| compound | space group | case | method | remark | magnetic moment [μB/atom] |
|---|---|---|---|---|---|
| VTiO4 | Imm2, No. 44 | (010) facet, d_slab = 9.4 Å | HSEsol | - | 0.17 |
| NiCo2Ta | I-4m2, No. 119 | (100) facet, d_slab = 9.0 Å | HSE | - | 0.79 |
| Pt5Co2Mn | Fmm2, No. 42 | - | GGA-PBEsol | - | 1.18 |
| CuNiIrBa | R3m, No. 160 | (11-20) facet, d_slab = 4.2 Å | HISS | - | 0.25 |
| Co2IrRu2 | Cm, No. 8 | - | GAM | - | 0.81 |
| MnSbSe2Br | Pnma, No. 62 | - | GGA-PBEsol | not the ground state | 1.00 |
| ZnCoIr2 | - | (100)-oriented film, around 9 angstroms thick, outermost cobalt swapped out for iron | GGA-PBEsol | doubtful | 0.31 |
| AlFe2MnNb2 | Cmcm, No. 63 | - | rev-vdW-DF2 | - | 0.65 |
| NiTa2S4 | P-3m1, No. 164 | nanosheet, 2L | rVV10 | - | 0.08 |
| SnCoIrSc | F-43m, No. 216 | (110) facet, d_slab = 4.4 Å | GGA-PBEsol | - | 0.00 |
| InFe2Nb | Fm-3m, No. 225 | (110) facet, d_slab = 8.6 Å | HSE | - | 1.22 |
| VLaO3 | Pnma, No. 62 | (100) facet, d_slab = 5.5 Å | HSE | not the ground state | 0.40 |
| Al5Ni2Co2Rh | P4/mmm, No. 123 | - | mBEEF | - | 0.15 |
| IrHf2Si2 | - | (100)-oriented film, roughly 8 angstroms thick, using the ordered phase's crystallographic axes, outermost iridium atoms replaced by cobalt | r²SCAN | - | 0.09 |
| CaEuPBr | P2/m | - | PBEsol+SOC | - | 1.73 |
| Pt3Fe2Mo | P4/mmm, No. 123 | (110) facet, d_slab = 7.6 Å | MS-B86bl | - | 1.13 |